Simulation summary

MACE-MPA-0 (machine-learned potential) run on ordered In0.25Ga0.75P in R3m finished: cell volume per atom = 22 Å³/atom